{"compound": "Nb4N3", "space_group": "I4/mmm, #139", "system": "O bound to the N vacancy, energetically preferred N site, 6 Nb in the coordination shell of O", "method": "r2SCAN", "lowest of the three local vibrational mode energies of O (host atoms fixed) [meV]": 46, "energy quantum of the second-highest of the three localised oxygen vibrations with the host held fixed [meV]": 46, "ħω_max of the three O modes (fixed host) [meV]": 53}